First-principles data

monoclinic ZnSnO3 (space group No. 12) / MACE-MPA-0+D3(BJ) (machine-learned potential) / volume 12.5 Å³ per atom
AuCd, (11-20)-oriented film, ~8 Å thick, outermost Cd replaced by Li / DFT-PBEsol / mean distance to the nearest neighbour 2.775 Å / height between the outermost atoms 6.141 Å / distance from a replaced site to the nearest atom of the rest of the film 2.807 Å
β-Al2TiO5 (space group No. 63) / DFT (LDA) / hole mass (harmonic mean over directions) 1.013 m_e
rhombohedral WSSe (space group No. 160), nanosheet, 4-layer stack / PET-MAD-S 1.6+D3(BJ) (machine-learned potential) / cleavage energy 0.53 J/m²
cubic Li2IrGa (space group No. 216) / DFT-PBE / density of states within about 0.4 eV of the Fermi level 0.288 states/eV per atom
ScInCS (space group P3m1), neutral In vacancy, 36-atom cell, from the pure elements / DFT (r2SCAN) (remark: doubtful: it includes the strain energy of another functional's geometry) / formation energy 4.35 eV
monoclinic CaSb2 (space group No. 11), (010) facet, d_slab = 8.6 Å / PW91 / work function 3.86 eV
orthorhombic Mg2HgZnO4 (space group No. 38), (010) facet, d_slab = 15.9 Å / DFT (r2SCAN) / electron affinity 5.04 eV